Calculated properties

Crystal	Space group	Method	Result
tetragonal NbSr2O4	I4/mmm, No. 139	DFT (r2SCAN)	electrons per atom (filled shells, Nb 4d) 2.9; band centre from the Fermi level (filled shells, Nb 4d) -5.51 eV; electrons per atom (filled shells, O 2p) 5.1; band centre from the Fermi level (filled shells, O 2p) -5.58 eV
hexagonal Nb3BiTe3	P63/m, No. 176	r²SCAN+rVV10	states at the Fermi level per eV per atom of its element (Bi 6s) 0.011; states at the Fermi level per eV per atom of its element (Bi 6p) 0.27; states at the Fermi level per eV per atom of its element (Nb 4d) 0.61; states at the Fermi level per eV per atom of its element (Te 5s) 0.005; states at the Fermi level per eV per atom of its element (Te 5p) 0.12
In2S5	C2/c	r²SCAN+rVV10	hole mass (at 8° from a) 1.6 m_e; hole mass (along b) 2.6 m_e; hole mass (at 8° from the normal to the ab plane) 5.5 m_e
triclinic Sn2FeF6	P-1, No. 2	r²SCAN+U+rVV10 shifted to the HSE06 gap	refractive index at 589 nm (nearly perpendicular to the bc plane) 1.81; refractive index at 589 nm (at 52° from c) 1.89; refractive index at 589 nm (at 24° from b) 1.90
triclinic RuPbF6	P-1, No. 2	DFT (r2SCAN)	other spins edge below the valence band top 0.65 eV; other spins edge above the conduction band bottom 1.20 eV
triclinic C10H9ClN2O6	P-1, No. 2	r²SCAN+rVV10	electron mass (at 23° from [1−10]) 12 m_e; electron mass (at 22° from [110]) 27 m_e; electron mass (at 9° from the normal to the ab plane) 47 m_e
tetragonal GaBeAcO4	I-4, No. 82	DFT (r2SCAN)	energy above hull 78 meV/atom; cohesive energy 5.96 eV/atom; density 6.35 g/cm³; formation energy with spin-orbit coupling -2.887 eV/atom
C14 Laves phase Tc2Th	-	DFT (r2SCAN)	bulk modulus 171 GPa